ωB97X-D3(BJ) gives gaseous TeS⁺ (doublet, cation of: tellurium monosulfide) a Te-S distance of 2.124 Å.
LAK + Boltzmann transport with a constant mean free path gives tetragonal La2InGe2 in P4/mbm, tetragonal (crystal structure from r2SCAN) (remark: not checked against measurements) a transverse orbital magnetoresistance Δρ/ρ (averaged over three axes, with field times mean free path at 100 T nm) of 1.3 %, a transverse orbital magnetoresistance Δρ/ρ (averaged over three axes, with field times mean free path at 1000 T nm) of 31 %, a longitudinal orbital magnetoresistance Δρ/ρ (averaged over three axes, with field times mean free path at 100 T nm) of 0.59 % and a longitudinal orbital magnetoresistance Δρ/ρ (averaged over three axes, with field times mean free path at 1000 T nm) of 15 %.
RPBE + harmonic transition-state theory on rescaled r2SCAN geometries and vibrations gives O migration by the interstitial mechanism in WC in P-6m2 (in the fastest direction, along [001], under 1 bar each of H2O and H2, as if the solution stayed dilute and no compound formed) (remark: not checked against measurements; a lower path may have been missed) a log10 of the permeability in atoms/(m s) (100 °C) of -80.0, a log10 of the permeability in atoms/(m s) (400 °C) of -35.1 and a log10 of the permeability in atoms/(m s) (800 °C) of -14.2.
PW6B95-D3(BJ)//ωB97X-D3(BJ) gives the gas-phase oxidative addition Ru(C2H5)Cp(CO) + H2O → RuH(C2H5)Cp(OH)(CO) (remark: the same calculation in ωB97M-V missed its lab check on transition metals' reaction enthalpies; a species has a lower, rearranged form) a reaction enthalpy at 298 K of 76.4 kJ/mol.
PBE0-D3(BJ)//ωB97X-D3(BJ) gives the gas-phase ion-pair formation e⁻ + Fe(dmbd)(CO)2 → Fe(CO)2⁻ + dmbd⁺ + e⁻ (dmbd: 2,3-dimethylbutadiene) (remark: not checked against measurements; a ground state's spin is unsure) a thermochemical threshold energy at 0 K of 9.28 eV.
HSE06 on r2SCAN geometries predicts that an In atom (bonded to 6 O at 2.16 to 2.32 Å) in amorphous phase of In-Ga-Zn-O with 3:1:1 cation stoichiometry (defect-free quenched configuration #2) (remark: such values missed their lab check, which had only other elements; a learned potential made the glass; the sign means little, as η is near 1) has a quadrupole coupling C_Q of ¹¹⁵In of -156 MHz.
rev-vdW-DF2 gives a layer of adsorbed SiH on Si-terminated ZrSi2(021) (lattice parameters c < a < b) (supercell area of 0.92 nm²) a work function (1.1 per nm²) of 4.78 eV, a mean Bader charge per adsorbate (1.1 per nm²) of -0.32 e, a work function (6.6 per nm²) of 4.39 eV, a mean Bader charge per adsorbate (6.6 per nm²) of -0.16 e, a work function (8.7 per nm²) of 4.41 eV and a mean Bader charge per adsorbate (8.7 per nm²) of -0.13 e.
r2SCAN+rVV10 gives polar orthorhombic (Pca21) HfO2 with Sn on 6.25% of the cation sites and uncompensated vacancies on 1.56% of the O sites (stress-free, one quasi-random Hf30Sn2O63 cell, uniform polarization reversal with the polar and spacer layers swapping roles) a mean travel of the anions relative to the cations of 0.548 Å and an effective charge of an anion over its travel of -1.95 e.
transition-state theory on r2SCAN+rVV10 gives the etch step H2O2(g) → H2O (near the surface, with no covalent bond to it) + O (on a further Si and a further Si), with the surface's Si-Si parted (the first reaction of H2O2 near the Si-Ge back bond of (*Ge)2(*GeH)SiH; Ge in place of three of the site's Si neighbours) on Si(100)-(2×1) surface with every surface dimer terminated by one H per atom (1.18 nm² supercell) (remark: this method missed its lab check on barriers; another bond may react more easily) a log10 of the rate of crossing the barrier in s⁻¹ (from the gas at 1 Torr, per free site, 25 °C) of -5.1, a log10 of the rate of crossing the barrier in s⁻¹ (from the gas at 1 Torr, per free site, 250 °C) of -1.9, a log10 of the rate of crossing the barrier in s⁻¹ (from the gas at 1 Torr, per free site, 600 °C) of 0.0, a log10 of the rate constant of crossing the barrier in s⁻¹ (from the adsorbed state, 25 °C) of 0.6, a log10 of the rate constant of crossing the barrier in s⁻¹ (from the adsorbed state, 250 °C) of 5.5 and a log10 of the rate constant of crossing the barrier in s⁻¹ (from the adsorbed state, 600 °C) of 8.2.
HSE gives substitutional B on the S site in 2H-WS2 (remark: not converged with the cell's size) a transition level above valence band (0/-1) of 0.17 eV and a transition level below conduction band (0/-1) of 1.42 eV.
transition-state theory with Eckart tunneling on r2SCAN-D4//ωB97X-D3(BJ) gives the gas-phase ligand-exchange reaction Ir(CH2CHCH2)(CO)3 + Al(CH3)3 → Ir(CH3)(CO)3 + Al(CH2CHCH2)(CH3)2 (remark: not checked against measurements; part of the path wasn't followed, so the barrier may be higher; a lower saddle may exist) a log10 of the rate constant in cm³ molecule⁻¹ s⁻¹ (100 °C, high-pressure limit) of -22.4, a log10 of the rate constant in cm³ molecule⁻¹ s⁻¹ (200 °C, high-pressure limit) of -21.0, a log10 of the rate constant in cm³ molecule⁻¹ s⁻¹ (300 °C, high-pressure limit) of -20.0 and a log10 of the rate constant in cm³ molecule⁻¹ s⁻¹ (400 °C, high-pressure limit) of -19.3.
r²SCAN predicts that an O atom (bonded to 3 In; to 4 In without the defect; 3.29 Å from the defect) at an O vacancy holding two H (charge 0; as two H on metals; the missing O was bonded to 2 In and 2 Zn; nearest metals In at 2.0 Å, Zn at 2.2 Å, In at 2.3 Å, Zn at 2.5 Å and Zn at 3.5 Å) in low-density a-InGaZnO4 model with ρ = 5.53 g·cm⁻³ (remark: such values missed their lab check; a learned potential made the glass) has a quadrupole coupling C_Q of ¹⁷O of 4.28 MHz and a field-gradient asymmetry η of 0.15.